First-principles data

formula & case & theory & remark & average length of the C–W bonds anchoring the molecules to the surface [Å] & average length of the N–W bonds anchoring the molecules to the surface [Å] & average Bader charge on each molecule's largest adsorbed fragment [e] & inhibitor-induced change in the dipole moment of the cell, relative to the uninhibited surface, positive if its positive end points away from the surface [e Å] \\
\hline
clean β-Mo2N-type tetragonal W2N(001) & full inhibitor layer of (dimethylamino)trimethylsilane (bound by SiMe3(NMe2) → SiC5H14N* + ½ H2), supercell area 1.46 nm², surface density 2.0 molecules per nm² & r²SCAN+rVV10 & the slab has a lower form & 2.22 & 2.37 & -0.57 & 1.09 \\